Computed values

| compound | space group | experiment | theory | calculated VBM–CBM gap [eV] |
|---|---|---|---|---|
| beta-Ga2Se3 | Cc | band gap = 1.98 eV (β, 300 K, electrical) | HSE06 | 2.14 |